Simulation summary

With r2SCAN+rVV10, we obtain for rhombohedral Ba₆YO₇ (R3̄) a calculated density of 6.22 g/cm³, an energy above the convex hull of competing phases of 17 meV/atom, a cohesive energy per atom of 5.61 eV atom⁻¹ and a N(EF) of 0.17 per eV per atom.

Calculations on rhombohedral CsPt₂Se₃ (R3̄m) with r2SCAN+rVV10 yield a calculated density of 7.55 g/cm³, an energy above the convex hull of competing phases of -33 meV/atom and a cohesive energy per atom of 4.28 eV atom⁻¹.

With r2SCAN+rVV10, we obtain for monoclinic FeSbS (P2₁/c) a calculated density of 7.13 g/cm³, an energy above the convex hull of competing phases of 59 meV/atom and a cohesive energy per atom of 3.89 eV atom⁻¹. In the lab, it shows a density of 6.91 g/cm³ (gudmundite).

With HSEsol, we obtain for monoclinic Pb₇CdSn₈Te₁₆ (Cm) a calculated density of 7.44 g/cm³ and an energy above the convex hull of competing phases of 19 meV/atom.

With r²SCAN, we obtain for orthorhombic YMnAl (Imma) a calculated density of 4.69 g/cm³, an energy above the convex hull of competing phases of -14 meV/atom, a cohesive energy per atom of 4.03 eV atom⁻¹ and a N(EF) of 0.79 per eV per atom.

Calculations on tetragonal MgPbP₂ (I4̄2d) with r2SCAN+rVV10 yield a calculated density of 4.66 g/cm³, an energy above the convex hull of competing phases of 212 meV/atom and a cohesive energy per atom of 3.20 eV atom⁻¹.

Calculations on monoclinic TiW₂O₈ (C2/m) with optB86b-vdW yield a calculated density of 5.97 g/cm³ and an energy above the convex hull of competing phases of 70 meV/atom.

With r2SCAN+rVV10, we obtain for ErCu2ScTe4 (P3m1) a calculated density of 6.68 g/cm³ and an energy above the convex hull of competing phases of 36 meV/atom.

With r2SCAN+U+rVV10, we obtain for rhombohedral NiSn(BO₃)₂ (R3̄) a calculated density of 5.22 g/cm³ and an energy above the convex hull of competing phases of -27 meV/atom.

Calculations on monoclinic Zn₂BeO₃ (Cc) with r2SCAN+rVV10 yield a calculated density of 5.33 g/cm³, an energy above the convex hull of competing phases of 44 meV/atom and a cohesive energy per atom of 4.71 eV atom⁻¹.

With r2SCAN+rVV10, we obtain for cubic N₄Te₆ (F4̄3m) (no spin) a calculated density of 5.35 g/cm³, a cohesive energy per atom of 2.53 eV atom⁻¹ and a N(EF) of 0.528 per eV per atom.

With r²SCAN, we obtain for Fe6GaAl5 (Cmmm) a calculated density of 5.84 g/cm³, an energy above the convex hull of competing phases of 0 meV/atom, a cohesive energy per atom of 4.30 eV atom⁻¹ and a N(EF) of 0.22 per eV per atom.